Computed values

gaseous tetramethyltin (SnMe4), Sn atom (bonded to 4 C), free molecule by RPBE ΔSCF on r2SCAN+rVV10 geometries (remark: its calibration, in a metal, may not carry over) → tin 3d5/2 ionisation energy referred to the vacuum level and calibrated against one measured line 491.12 eV
bare RuAl(110), Sn atom (bonded to 3 Cl, and to Ru of the surface) of intact adsorbed SnCl4, coverage 1.00 per nm² by PBEsol ΔSCF on r2SCAN+rVV10 geometries (remark: its lab check passed, but had no case like this; partly dissociated, with a bond stretched by over 18%; its calibration, in a metal, may not carry over; at best metastable, as a reacted form is lower) → Sn 3d5/2 binding energy (referenced to the Fermi level, calibrated to one measured line) 485.71 eV
α-cristobalite SiO2(101) with 4.9 single silanols per nm², Sn atom (in C6H18N3O3Sn; bonded to 3 N, and to O of the surface) of the adsorbed product of the step O-Sn(NMe2)3* + O3 → O-Sn(NMe2)2(NMeCH2-OOOH)* (earlier: Sn(NMe2)4 binds at O-H and loses NMe2 as HNMe2), coverage 0.61 per nm² by HSE06 ΔSCF on r2SCAN+rVV10 geometries (remark: its lab check passed, but had no case like this; its calibration, in a metal, may not carry over; the product may have lower forms) → Sn 3d5/2 BE (vs. E_vac of the adsorbate-free surface, one-point calibration to experiment) 492.96 eV
H–Si(100)(2×1) with one Si–H bond per dimer atom, Sn atom (in C6H18N3Sn; bonded to 3 N, and to Si of the surface) of the adsorbed product of the step Si-H* + Sn(NMe2)4 → Si-Sn(NMe2)3* + HNMe2, adsorbed at a surface density of 0.85 × 10¹⁴ per cm² by HSE06 ΔSCF on r2SCAN+rVV10 geometries (remark: its lab check passed, but had no case like this; its calibration, in a metal, may not carry over; the product may have lower forms) → Sn 3d5/2 BE (vs. E_vac of the adsorbate-free surface, one-point calibration to experiment) 490.23 eV
clean rutile SnO₂(110) surface by r2SCAN ΔSCF on r2SCAN+rVV10 geometries (remark: its lab check passed, but had no case like this; its calibration, in a metal, may not carry over) → interior Sn 3d5/2 BE (depth ≈ 6 Å, vs. E_vac, one-point calibration to experiment) 492.99 eV
a-SiO₂ on a-InGaZnO₄, added Sn atom (bonded to 4 O at 1.92 to 1.98 Å; 2.4 Å into the amorphous InGaZnO4 from the interface) at Sn on Ga's site with added H (charge +2; 3.1 Å into the amorphous InGaZnO4 from the interface) in a stack by r2SCAN ΔSCF on HSE06 geometries (remark: atoms' shifts narrowly missed their lab check; one small model of the interface) → Sn 3d5/2 core-level binding energy referenced to the a-InGaZnO₄ VBM (calibrated against one experimental line) 485.72 eV